| compound | space group | case | method | remark | result |
|---|---|---|---|---|---|
| the reaction Co(cyclo[C(CHCH3)CHCHCHCH])(EtCp)* → Co(EtCp)* + cyclo[C(CHCH3)CHCHCHCH]* on Co/Si-terminated CoSi2(110) | - | - | harmonic transition-state theory on rev-vdW-DF2 | this method missed its lab check on barriers | log10(kf/s⁻¹) at 200 °C 7.5; log10(kf/s⁻¹) at 300 °C 8.6; log10(kf/s⁻¹) at 400 °C 9.4; log10 of the reverse reaction rate per site in s⁻¹ at unit coverages and 300 °C -8.3 |
| monoclinic zirconia | P2_1/c | Pt substitutional on Zr, total magnetic moment 2 μB for q = +2 and 1 μB for q = +1 | DD-r2SCAN | the same atoms are lower as another defect; the host itself traps this carrier about as well | (+2/+1) charge transition level above the VBM 0.60 eV; (+2/+1) charge transition level below the CBM 5.41 eV |
| adsorbate-free Ru (0001) facet | - | C atom (bonded to 2 H, N and C; one of 6 alike) of intact adsorbed Ta(NtBu)(NEt2)3, adsorbed at a surface density of 0.63 × 10¹⁴ per cm² | RPBE ΔSCF on r2SCAN+rVV10 geometries | not checked against measurements | core-level C 1s binding-energy shift (relative to C bonded to 2 H, N and C in gaseous Ta(NtBu)(NEt2)3, a mean over 6 such atoms, after adding the adsorbate-free surface's work function) -0.38 eV |
| a shorted capacitor of polar (Pca21) Hf0.5Zr0.5O2 (001) on Ti-ended TiN(111) and under Ir(111) | - | 8 cation planes thick, ordered alloy, rock-salt TiN and fcc Ir strained to fit the film, abrupt single-domain model, polarization counted from cubic fluorite, polarized away from the top interface | r2SCAN+rVV10 | not checked against measurements; the top electrode is strained by up to 6.9%; the film became distorted at an interface | E⊥ in the film (normal to the film plane, negative if opposing P) -9.3 MV/cm |
| reaction SiH3Cl* → SiH2Cl* + H* on Ru/Si-terminated CsCl-type RuSi(110) with 3.1 PF3 per nm² preadsorbed | - | surface cell area 0.97 nm² | harmonic transition-state theory on r2SCAN+rVV10//rev-vdW-DF2 | the same calculation in rev-vdW-DF2 missed its lab check on clean surfaces' barriers | log10 of the reverse reaction rate per site in s⁻¹ at unit coverages and 300 °C 9.2; log10 of the probability of reaction per impinging gas molecule at 300 °C, provided the layer does not block it 0.0 |
| reaction Ti(CH3)(Cp)* → Ti(CH3)* + (Cp)* on Si/Ti-terminated C54-TiSi2(131) (axes a < b < c) | - | - | r2SCAN+rVV10//rev-vdW-DF2 | the same calculation in rev-vdW-DF2 missed its lab check; the saddle has no imaginary mode on a rigid slab; the surface itself rearranges; the barrier may be too low, as DFT didn't follow the whole path; a much lower path may exist; DFT didn't follow the whole path | activation barrier relative to the adsorbed reactant 1.85 eV |
| rutile GeO2 | P42/mnm | Al on Ge's site next to interstitial H, charge 0, C1 symmetry, local vibrational mode: the highest of 4, mainly a stretch of O-H | r2SCAN | the neighbours' giving way would lower it by roughly 2% | 1D anharmonic fundamental frequency along this mode 3157 cm-1; anharmonic wavenumber of the first overtone 6054 cm-1; anharmonic fundamental frequency with H replaced by D 2346 cm-1; hydrogen-to-deuterium ratio of anharmonic vibrational wavenumbers 1.346; relative anharmonic shift from the harmonic wavenumber -6.9 % |
| bimolecular gas-phase exchange VCl4 + Si2H6 → VHCl3 + SiH3SiH2Cl | - | - | ωB97X-D3(BJ) | - | d(V-Cl) for the reacting bond of reactant 1 2.12 Å; Mayer bond order in reactant 1 of the V–Cl bond involved in the reaction 1.20; V Hirshfeld charge (first reactant) 0.34 e; reacting Si-H bond distance in reactant 2 1.49 Å; Mayer bond index for the Si-H bond that reacts in the second reactant 0.95; Hirshfeld atomic charge of Si at the reaction center in reactant 2 0.2 e |
| the gas-phase ion-pair formation e⁻ + TeH(NHtBu) → TeH⁻ + NHtBu⁺ (rearranged) + e⁻ | - | - | r2SCAN-D4//ωB97X-D3(BJ) | not checked against measurements | thermochemical threshold Eth(0 K) 4.80 eV |
| bare (110)-oriented W | - | band of the C-O stretch of CO bonded to Mo (the highest in wavenumber of 3 such; one mode per cell) at the reacting site after the step Mo(CO)6 → Mo(CO)5* + CO*, cell area 1.1 nm² | r2SCAN+rVV10 | such values missed their lab check in r2SCAN+rVV10; the product may have lower forms | band position (harmonic approximation) 2102 cm-1 |
| zinc-blende gallium arsenide | - | antisite Ga on the As sublattice next to antisite As on the Ga sublattice, charge +1, spin 1/2, about Cs symmetry, nucleus: Ga with 3 As at 2.43 to 2.48 Å and 1 Ga at 2.49 Å, 2.49 Å from the atom with the most spin, mean of 2 alike | DD-PBE0 on HSE06 geometries | probably depends on the cell's size; sensitive to the k-mesh | N↑ − N↓ in the atom's Voronoi cell 0.104 electrons |
| Cu thermal ALD on the Cu(111) surface with Cu(acac)2 as the precursor and N2O as the co-reactant | - | doses: 10 Pa for 2 s then 100 Pa for 10 s, with 5 s purges, acac: acetylacetonate | a mean-field microkinetic model on r2SCAN+rVV10//rev-vdW-DF2 (worse than guessing on published processes) | this model missed its lab check; the precursor already loosens a ligand as it lands; the model has no sink for the precursor's carbon, so any that stays limits growth; saturation is unsure, as dense layers rebuild the surface | minimum ALD-window substrate temperature (50–400 °C scanned) 325 °C |
| free-standing (101) slab of tetragonal (P42/nmc) ZrO2 with 6 cation layers | - | 3.6 × 3.6 × 5.2 Å cell setting, bare surfaces, 2 Zr replaced by Ga in the 2nd cation layer and 1 O removed from the slab per 45 Å² cell | r2SCAN+rVV10 | not checked against measurements | average ECN of Ga 4.4; ⟨d_bond⟩ of Ga 1.924 Å; mean Bader charge qB of gallium 1.97 e; Ga–Ga NN distance 3.49 Å; min. V_O–Ga spacing 2.42 Å; average bond vector change in regions remote from the dopants 0.05 Å |
| bare Mo(110) | - | band of the rock of CH3 bonded to three Mo (the higher in wavenumber of 2 such; one mode per cell) at the reacting site after the step AlMe3 → AlMe2* + Me*, 1.1 nm² cell | r2SCAN+rVV10 | such values missed their lab check in r2SCAN+rVV10; the product may have lower forms | band position (harmonic approximation) 586 cm-1; harmonic freq. (deuterated, H → D) 438 cm-1 |
| monoclinic IGZO | P2/m | Zn vacancy next to antisite Ga on the Zn sublattice, ordered-cation model, N↑ − N↓ equivalent to 1 μB at q = 0 and 0 μB at q = -1 | DD-r2SCAN + one-dimensional multiphonon theory with HSE06 coupling | one charge is never the lowest (negative U); such values missed their lab check badly, and real capture can be far faster | electron capture cross-section σn at 300 K via direct multiphonon emission, defect charge q = 0 before capture 3.5e-19 cm² |
| tetragonal (P42/nmc) Hf0.75Zr0.25O2 with Al on 6.25% of the cation sites and compensating vacancies on 1.56% of the O sites | - | stress-free, one quasi-random Hf23Zr7Al2O63 cell | HSE06 | not checked against measurements; the tetragonal cell is distorted, and is tetragonal only on average | shortest pseudocubic lattice parameter 5.060 Å; length of the middle pseudocubic axis 5.062 Å; longest pseudocubic lattice parameter 5.183 Å |
| amorphous In-Ga-Zn oxide (In:Ga:Zn = 1:2:1) | - | O atom (neighbours Ga at 1.82 Å (which has 4 O), Ga at 1.87 Å (4 O), In at 2.27 Å (6 O); 2.66 Å from the defect) at an O vacancy (charge +2; the missing O was bonded to 2 Ga and 1 Zn; nearest metals Ga at 2.5 Å, Zn at 2.7 Å, Ga at 2.7 Å, Ga at 2.9 Å and Ga at 3.1 Å) | r2SCAN | such values missed their lab check; a learned potential made the glass | ¹⁷O quadrupole coupling constant (C_Q) 5.14 MHz; quadrupolar asymmetry parameter ηQ 0.51 |
| a (111) superlattice of perovskite SrZrO3 and BaZrO3 | - | 3 and 1 cation planes in turn, stress-free, space group P21 | r2SCAN+rVV10 | not checked against measurements | oxygen character of the valence-band-edge states 0.96; fractional contribution of zirconium to the conduction band edge 0.86; fractional contribution of oxygen to the conduction band edge 0.07; fractional contribution of strontium to the conduction band edge 0.06 |
| CuAu-type In0.5Ga0.5As | - | In vacancy next to a Sn substitutional on In, In and Ga in alternate (001) planes (the real alloy is mostly random), charge -2, atom: As with 2 Ga at 2.45 Å and 1 In at 2.61 Å, 2.2 Å from the defect | r2SCAN | - | QTAIM atomic charge of As in the ground state -0.54 e; change in As Bader charge relative to the perfect crystal 0.15 e |
| amorphous oxide of Ga and Zn in the atomic ratio 2:1 | - | hydroxyl's O at interstitial H (charge -1; with two electrons trapped on metals) | r2SCAN | such values missed their lab check; a learned potential made the glass; some sites may ionize in a larger cell; some sites aren't minima in HSE06; most sites include a lasting rearrangement of the glass | mean abs(C_Q) of ¹⁷O over 34 sites 5.81 MHz; minimum absolute nuclear quadrupole coupling constant C_Q of oxygen-17 among 34 sites 2.80 MHz; unsigned ¹⁷O QCC (C_Q), max. over 34 sites 7.59 MHz; SD (1σ) of abs(C_Q) for ¹⁷O over 34 sites 1.18 MHz; mean abs(C_Q) of ¹⁷O over 9 sites coordinated by 2 Ga 6.53 MHz; average magnitude of C_Q = e²qQ/h for ¹⁷O over the 7 sites with a bonding environment of 1 Ga and 1 Zn 6.51 MHz |
| a bilayer of H-WSeTe (Se-W-Te from the bottom) midway between AbA BaB and AbA CbC stacking | - | sites lettered from the bottom, anions in capitals | HSE06-D3(BJ) on r2SCAN+rVV10 geometries | not checked against measurements | dipole potential step (upper vacuum relative to lower vacuum) 1443.9 mV |
| [Fe(C2H7NO)2(H2O)2]²⁺ dissolved in water | - | octahedral, quintet, ligand bound by 2 alcohol OH and 2 amine N, protonated at coordinated alcohol O ×2; ligand, in any protonation state: ethanolamine | ωB97M-V/SMD//B3LYP-D4 with no outer waters | - | E_HOMO -8.656 eV; LUMO energy (may be a diffuse state) 0.543 eV; ΔG_solv (implicit solvent) -789.5 kJ/mol; electric dipole moment μ (centre-of-mass origin) 0.96 D |
| B2H6 adsorbed on the hydroxylated (010) surface of β-Ga2O3 bearing 5.8 terminal OH/nm² and 5.8 bridging OH/nm² | - | undissociated, 0.73 molecules/nm² | RPBE-D3//r2SCAN+rVV10 | not checked against measurements | adsorption energy E_ads (negative = exothermic) -0.42 eV |
| Ge(111), with one H on each top Ge atom | - | etch step (*Ge)GeCl3 → *GeCl + GeCl2(g) (GeCl2 leaving), 1.25 nm² cell | HSE06-D3(BJ)//r2SCAN+rVV10 | its k-points omit Γ, so the gap may be too wide | calculated pre-reaction bandgap of the thin slab with surface states 1.82 eV; pre-reaction highest occupied energy level of the slab with respect to vacuum -5.52 eV; vacuum-aligned LUMO level of the starting slab -3.70 eV; calculated band gap Eg of the thin slab after reaction (surface states included, any gas-phase product removed) 1.82 eV; slab HOMO energy vs. vacuum after reaction, with any gas-phase product removed -5.18 eV; E_LUMO − E_vac of the slab (after the step, any gaseous product desorbed) -3.36 eV |